Crystal, Space group, Functional, Debye characteristic temperature from elastic data [K], observed
Ti4ZrHfN6, "C2/m, #12", PBEsol, 753.2, -
cobalt (Co), "Fm-3m, #225", RPBE, 482.9, Debye temperature 410 K (cubic)